Computed values

B₂NP [#160], -1% equibiaxial strain in (0001) by PET-MAD-S 1.6 (machine-learned potential) => E_strained − E_unstrained 2.868 meV per atom, mean in-plane normal stress in the tension-positive convention -5.107 GPa
Ga₈N₅P₃ [#156], +3% (0001) biaxial strain, out-of-plane dimension fixed by PET-OMAD-S+D3(BJ) (machine-learned potential) => E_strained − E_unstrained 21.27 meV per atom, mean in-plane normal stress in the tension-positive convention 7.589 GPa
GaSc₂Y₂N₅ [#160], -3% (0001) biaxial strain, out-of-plane dimension fixed by PBEsol => E_strained − E_unstrained 35.11 meV per atom, mean in-plane normal stress in the tension-positive convention -16.34 GPa
TiMg₂GeO₆ [#146], +1.6% equibiaxial strain in (0001) by MACE-MPA-0 (machine-learned potential) => E_strained − E_unstrained 6.405 meV per atom, mean in-plane normal stress in the tension-positive convention 6.107 GPa
ordered In₀.₅Al₀.₅P₀.₅Sb₀.₅ [#25], +1.5% (010) biaxial strain, out-of-plane dimension fixed by r²SCAN => E_strained − E_unstrained 5.450 meV per atom, mean in-plane normal stress in the tension-positive convention 2.080 GPa
W₃TaSe₅Te₃ [#6], uniaxial strain ∥ [100]: -0.75% by PBE+D3(BJ) => E_strained − E_unstrained 0.638 meV per atom, applied uniaxial stress (σ > 0 for tension) -1.209 GPa
TiSnSr₂O₆ [#225], uniaxial strain ∥ [110]: +1.2% by PET-OMAD-S+D3(BJ) (machine-learned potential) => E_strained − E_unstrained 1.366 meV per atom, applied uniaxial stress (σ > 0 for tension) 2.940 GPa
MoSSe, sheet, +2% equibiaxial in-plane strain by GFN1-xTB (tight binding) => E_strained − E_unstrained 7.725 meV per atom, average in-plane stress (tensile positive) 1.883 N/m
ScGe₂SbTe₅ [#156], +1.2% equibiaxial strain in (0001) by LDA => E_strained − E_unstrained 2.347 meV per atom, mean in-plane normal stress in the tension-positive convention 1.075 GPa
VTiO₃ [#161], +2% equibiaxial strain in (101̄0) by PET-OMat-S+D3(BJ) (machine-learned potential) => E_strained − E_unstrained 6.449 meV per atom, mean in-plane normal stress in the tension-positive convention 4.932 GPa
SnSi2O6 [C2], -1.2% biaxial strain in the (100) plane by SevenNet-l3i5 (machine-learned potential) => E_strained − E_unstrained 0.782 meV per atom, mean in-plane normal stress in the tension-positive convention -0.713 GPa
ordered W₀.₅Mo₀.₅O₃, sheet, +3% equibiaxial in-plane strain by PET-OMat-S (machine-learned potential) => E_strained − E_unstrained 21.91 meV per atom, average in-plane stress (tensile positive) 5.718 N/m